crystal	case	theory	remark	segregation energy from a substitutional site in bulk Ru (negative if bound) (most stable site) [eV]
Ni impurity in the Σ7 (0001) twist GB of hcp Ru	A = 1.33 nm² per solute	DFT-PBEsol	the same calculation in r2SCAN missed its lab check	-0.39